Computed values

Be2Mg3Se2Te3 (R3m), -2% biaxial strain in the (0001) plane by HSE06 -> strain normal to the (0001) plane 1.124 %
rhombohedral TaNbMo$_{12}$ (#148), (0001) in-plane biaxial strain of +1.5% by r2SCAN -> strain normal to the (0001) plane -1.436 %
rhombohedral ZnIn$_4$P$_4$Se (#160), (0001) in-plane biaxial strain of +1.6% by HSE06 -> strain normal to the (0001) plane -0.875 %
rhombohedral YSc$_2$Al$_2$N$_5$ (#160), (0001) in-plane biaxial strain of -3% by r2SCAN -> strain normal to the (0001) plane 1.107 %
SrAuAs (P-6m2), +1.2% biaxial strain in the (0001) plane by r2SCAN -> strain normal to the (0001) plane -0.636 %
trigonal RaSb$_2$O$_6$ (#162), (0001) in-plane biaxial strain of +3% by HSE06 -> strain normal to the (0001) plane -2.611 %
trigonal HfPt$_2$S$_2$Se$_4$ (#156), (0001) in-plane biaxial strain of -1.6% by HSE06+D3 -> strain normal to the (0001) plane 2.414 %
Cr2NbWN4 (P3m1, #156), (0001) plane strained biaxially by +1.6% by r2SCAN -> strain normal to the (0001) plane -1.319 %
InGa5P2Sb4 (P3m1), +1.5% biaxial strain in the (0001) plane by r2SCAN -> strain normal to the (0001) plane -0.563 %
trigonal Mg$_3$Pd$_4$Ga$_2$ (#164), (0001) in-plane biaxial strain of -2.4% by r2SCAN -> strain normal to the (0001) plane 1.904 %
rhombohedral Ta$_5$Cr$_2$ (#166), (0001) in-plane biaxial strain of +1.5% by r2SCAN -> strain normal to the (0001) plane -1.323 %
trigonal NbMo$_3$Se$_7$Te (#156), (0001) in-plane biaxial strain of +2% by r²SCAN+D3(BJ) -> strain normal to the (0001) plane -0.784 %
NbTiMoS6 (P3m1), +2% biaxial strain in the (0001) plane by r²SCAN+D3(BJ) -> strain normal to the (0001) plane -0.787 %
Ga2AlBP3Sb (P3m1), -0.75% biaxial strain in the (0001) plane by r2SCAN -> strain normal to the (0001) plane 0.318 %
hexagonal Nb$_6$CuAsP (#174), (0001) in-plane biaxial strain of +1.2% by r2SCAN -> strain normal to the (0001) plane -1.280 %
trigonal Zn$_8$S$_5$Se$_2$Te (#156), (0001) in-plane biaxial strain of +0.75% by r2SCAN -> strain normal to the (0001) plane -0.447 %
GaAl2As3 (P3m1), +3.6% biaxial strain in the (0001) plane by HSE06 -> strain normal to the (0001) plane -1.688 %
trigonal InBP$_2$ (#156), (0001) in-plane biaxial strain of -1.5% by r2SCAN -> strain normal to the (0001) plane 0.470 %
hexagonal WSSe (#187), (0001) in-plane biaxial strain of +1% by r²SCAN+D3(BJ) -> strain normal to the (0001) plane -0.405 %
In2Al4P3Sb3 (P3m1), -1% biaxial strain in the (0001) plane by r2SCAN -> strain normal to the (0001) plane 0.514 %
2H-NbS$_2$, (0001) in-plane biaxial strain of +2.25% by r²SCAN+D3(BJ) -> strain normal to the (0001) plane -1.106 %
trigonal Sn$_2$ZnCdTe$_4$ (#156), (0001) in-plane biaxial strain of +2% by r²SCAN+rVV10 -> strain normal to the (0001) plane -1.167 %
TiPt2S2Se4 (P-3m1), -2% biaxial strain in the (0001) plane by r²SCAN+D3(BJ) -> strain normal to the (0001) plane 3.437 %
ilmenite-type ZnTiO3 (R-3), +2% biaxial strain in the (0001) plane by HSE06 -> strain normal to the (0001) plane -1.521 %
trigonal Co$_2$Pt (#164), (0001) in-plane biaxial strain of +1% by PBEsol -> strain normal to the (0001) plane -0.672 %
ZrVS2Se2 (P-3m1), -2% biaxial strain in the (0001) plane by rev-vdW-DF2 -> strain normal to the (0001) plane 0.875 %
Chevrel-phase NpMo$_6$Se$_8$, (0001) in-plane biaxial strain of +1.5% by PBEsol -> strain normal to the (0001) plane -0.786 %
hexagonal U$_2$NiZnSn$_2$ (#187), (0001) in-plane biaxial strain of +2% by PBEsol -> strain normal to the (0001) plane -2.458 %
rhombohedral HfSn$_2$Se$_6$ (#148), (0001) in-plane biaxial strain of +1% by HSE06+D3 -> strain normal to the (0001) plane -0.655 %
hexagonal SiSn (#186), (0001) in-plane biaxial strain of +1% by r2SCAN -> strain normal to the (0001) plane -0.328 %
hexagonal PtNi$_7$ (#187), (0001) in-plane biaxial strain of +1.2% by r2SCAN -> strain normal to the (0001) plane -0.909 %
ZrSe2O6 (P-3m1), -3% biaxial strain in the (0001) plane by r²SCAN+D3(BJ) -> strain normal to the (0001) plane 4.855 %